Calculated properties

## bare W(110), tetrakis(dimethylamido)hafnium adsorbed on a full inhibitor layer of benzaldehyde (bound by benzaldehyde → C7H5O* + ½ H2; 2.0 per nm²), less one molecule per cell,, 1.48 nm² cell
r2SCAN+rVV10 results
nearest-neighbor distance from the molecule's N to surface W: 2.23 Å
nearest-neighbor distance from the molecule's Hf to surface W: 2.91 Å
vertical distance of the precursor's Hf above the undisturbed layer's highest heavy atom: 0.2 Å
net charge of the adsorbed molecule by Bader charge analysis: -0.27 e